| Formula | Space group | System | Functional | Remark | Result |
|---|---|---|---|---|---|
| Zr2SnC MAX phase | P63/mmc, no. 194 | structure optimized with r2SCAN | r²SCAN + Boltzmann transport with a constant mean free path | this method missed its lab check | apparent carrier density from the size of the mean Hall coefficient at 295 K 3.57 ×10²² cm⁻³; Hall mobility at 295 K per nm of mean free path 1.19 cm²/(V s) |
| molecular O2 trapped interstitially in an amorphous In/Ga/Zn oxide, In:Ga:Zn = 1:3:6 | - | charge -1, as a superoxide ion, with O bonded to Zn at 2.28 Å, and O bonded to Zn at 2.16 Å | DFT-r2SCAN | a learned potential made the glass | O-O bond length 1.324 Å; highest harmonic wavenumber of the defect's atoms, with the host held 1155 cm-1; mean Bader charge of that O -0.41 e |
| dissociative attachment process e + ScFCl2 → F + ScCl2⁻ in the gas phase | - | - | ωB97M-V//ωB97X-D3(BJ) | not checked against measurements | thermochemical threshold energy at 0 K 5.11 eV |
| amorphous In-Ga-O with In:Ga = 3:1 | - | O atom (bonded to 4 In; 3.20 Å from the defect) at interstitial H (charge -1; as H on metal; nearest metals In at 1.8 Å, In at 1.9 Å, Ga at 2.8 Å, Ga at 3.2 Å and In at 3.5 Å) | DFT-r2SCAN | such values missed their lab check; a learned potential made the glass; usually not the lowest form at this charge | quadrupole coupling C_Q of ¹⁷O 3.30 MHz; field-gradient asymmetry η 0.24 |
| amorphous InGaZnO4 (cooled at 270 K/ps) | - | Ga atom (neighbours O at 1.86, 1.91, 1.96 and 2.01 Å; H at 1.71 Å; nearest metal Ga at 3.01 Å; 1.71 Å from the defect) at an O vacancy holding one H (charge +1; as H on metal; the missing O was bonded to 2 In and 2 Ga; nearest metals Ga at 1.8 Å, In at 2.1 Å, Ga at 2.3 Å, In at 2.5 Å and In at 3.6 Å) | HSE06 ΔSCF on r²SCAN geometries | not checked against measurements; a learned potential made the glass; without the cell's charged background, about 0.2 eV higher per unit of positive charge | core-level Ga 2p binding-energy shift (relative to its element's mean in the defect-free film) 0.34 eV |
| HfO2 on GaAs(110) | - | Hf atom (bonded to 5 O at 2.01 to 2.35 Å and 2 As at 2.80 to 2.96 Å; 1.1 Å into the amorphous HfO2 from the interface) in a stack | r²SCAN ΔSCF on HSE06 geometries | atoms' shifts narrowly missed their lab check; one small model of the interface; the frozen core made Hf's shifts 21% too large in test molecules | core-level Hf 4f binding-energy shift (relative to the mean line inside the amorphous HfO2) -0.47 eV |
| the gas-phase dissociative ionization e⁻ + HfCl3(OEt) → HfCl2(OEt) + Cl⁺ + 2 e⁻ | - | - | r²SCAN-D4//ωB97X-D3(BJ) | not checked against measurements | thermochemical threshold energy at 0 K 18.32 eV |
| an adlayer of atomic B on W(110) | - | 1.14 nm² cell | rev-vdW-DF2 | lies above a mixture of thinner and denser layers in rev-vdW-DF2 | work function (2.6 per nm²) 5.21 eV; mean Bader charge per adsorbate (2.6 per nm²) -0.52 e; work function (10.5 per nm²) 5.46 eV; mean Bader charge per adsorbate (10.5 per nm²) -0.41 e; work function (14.1 per nm²) 5.64 eV; mean Bader charge per adsorbate (14.1 per nm²) -0.35 e |
| reaction MoCp(CO)(NO)* → Mo(CO)(NO)* + (Cp)* on Mo(321) | - | - | optB88-vdW//rev-vdW-DF2 | this method puts whole depositions too far uphill | reaction energy (each species adsorbed separately) -0.58 eV |
| single oxygen atom on the (0001) face of titanium | - | - | transition-state theory on RPBE with PBEsol's prefactor | the same calculation in r2SCAN+rVV10 missed its lab check on barriers | rate per path of hopping in the easiest direction (25 °C) 150 s⁻¹; rate per path of hopping in the easiest direction (100 °C) 22000 s⁻¹; rate per path of hopping in the easiest direction (250 °C) 6.5e+06 s⁻¹; rate per path of hopping in the easiest direction (400 °C) 1.5e+08 s⁻¹ |
| CH3NH2 on Ru(10-11) | - | - | r²SCAN+rVV10//rev-vdW-DF2 | the same calculation in rev-vdW-DF2 missed its lab check on binding energies | harmonic free energy of adsorption at 10 Pa (200 °C) -0.33 eV; harmonic free energy of adsorption at 10 Pa (300 °C) -0.09 eV; harmonic free energy of adsorption at 10 Pa (400 °C) 0.15 eV |
| Ir-for-Ta substitution in amorphous Ir45Ta55 | - | mean of the per-site values | DFT-r2SCAN | not checked against measurements; a learned potential made the glass; only 2 sites gave a value | substitution energy (against bulk Ir and bulk Ta) -0.60 eV |
| the aqueous cleavage of the Si-O bond of SiF3-OSi(OH)3 (a cluster model of SiO2) by H2PO4⁻ | - | 3 further explicit waters, etchant at 1 mol/L, associative path | PBE0-D3(BJ)/SMD//B3LYP-D4 | this method missed its lab check; the change with temperature is unreliable | log10 of the Eyring rate per bond in s⁻¹ (80 °C, 1 mol/L of etchant) 6.6; log10 of the Eyring rate per bond in s⁻¹ (160 °C, 1 mol/L of etchant) 7.7 |
| oxygen vacancy near the Al2O3/GaN(0001) interface | - | depth 1.1 Å in a-Al2O3 from interface 2 with the N face (000-1) of GaN, site with 3 Al neighbours, E_F = E_V(GaN), referenced to isolated O2 molecules | HISS | one site in one model; the defect moves or rebonds away from this site; not checked against measurements | formation energy (charge 0) 6.30 eV; formation energy (charge -1) 10.56 eV |
| sinoite (Si2ON2) | - | Ce substituting for Si (CeSi) | DD-RSH-CAM | not checked against measurements | zero phonon line (hole capture at charge -1) 4.38 eV; relaxation energy (hole capture at charge -1) 1.28 eV; mean phonon energy (hole capture at charge -1) 85 meV; classical barrier to nonradiative capture (hole capture at charge -1) 1.89 eV; emission peak if radiative (hole capture at charge -1) 3.11 eV; emission width at 300 K (hole capture at charge -1) 0.80 eV |
| gaseous CF3CH2CF3 | - | name: 1,1,1,3,3,3-hexafluoropropane | binary-encounter-Bethe (BEB) theory on Hartree-Fock orbitals with an ωB97M-V threshold | its ionization threshold is unsure | peak total electron-impact ionization cross section 10.1 Å² |